Computed values

At the PBEsol, quasi-harmonic to first order level, orthorhombic Ge3 Ho1 Pd5 (Amm2, No. 38) shows an orientationally averaged linear TEC α at T = 300 K (GGA-PBEsol) of 14.1 ppm/°C, an average linear thermal expansion coefficient from 300 to 1000 K calculated with PBEsol of 14.5 ppm/°C, a thermodynamic Gruneisen parameter γth from PBEsol at T = 300 K of 2.52 and a thermal pressure coefficient αK_T at 300 K (PBEsol) of 6.32 MPa/K.
According to PBEsol, quasi-harmonic to first order, orthorhombic B2 Ru2 Y1 (Fddd, No. 70) has an orientationally averaged linear TEC α at T = 300 K (GGA-PBEsol) of 4.9 ppm/°C, an average linear thermal expansion coefficient from 300 to 1000 K calculated with PBEsol of 6.0 ppm/°C, a thermodynamic Gruneisen parameter γth from PBEsol at T = 300 K of 1.17 and a thermal pressure coefficient αK_T at 300 K (PBEsol) of 2.79 MPa/K.